According to r²SCAN+DMFT at 600 K with a fixed double counting, paramagnetic, with an assumed rate for phonons, orthorhombic Fe-Ni compound Fe7Ni5 (space group Cmmm) has a ρ(T = 600 K) calculated within DMFT of 81 μΩ cm and a Seebeck coefficient S at T = 600 K from dynamical mean-field theory of 2.5 μV K⁻¹.
At the r²SCAN+DMFT at 600 K with a fixed double counting, paramagnetic, with an assumed rate for phonons level, W3Mn2 (space group P4/mmm) (double counting: fixed, bands: r2scan, kelvin: 600) (remark: with mostly assumed scattering) shows a ρ(T = 600 K) calculated within DMFT of 32.5 μΩ cm and a paramagnetic-state thermoelectric power at 600 K from dynamical mean-field theory of 14 μV K⁻¹.